baddeleyite-type HfO2, interstitial O, total magnetic moment 0 μB for q = +2 and 1 μB for q = +1 by DFT-HSE06 (remark: a lower electronic state was found; such energies were too low in their lab check) => vertical emission energy for recombination of a conduction band electron with the defect in charge state +2 0.82 eV